DFT results

We ran DD-RSH-CAM on the Li_Al defect in monoclinic ordered Ga₀.₁₂₅Al₀.₈₇₅N [Cm] (atomically ordered alloy, substitution at the 2a Wyckoff site, 4 neighbouring N atoms, average site–N distance 1.90 Å) and found that its closest lithium–nitrogen distance, charge state -1 is 1.96 Å, its magnitude of the Li displacement from its lattice site for defect charge -1 is 0.23 Å, its closest lithium–nitrogen distance, charge state -2 is 2.02 Å and its magnitude of the Li displacement from its lattice site for defect charge -2 is 0.01 Å.
We ran DD-RSH-CAM on the Li_Si defect in orthorhombic Si₂CN₄ [Aea2] and found that its closest lithium–nitrogen distance, charge state -2 is 1.91 Å, its magnitude of the Li displacement from its lattice site for defect charge -2 is 0.10 Å, its closest lithium–nitrogen distance, charge state -3 is 1.96 Å and its magnitude of the Li displacement from its lattice site for defect charge -3 is 0.18 Å.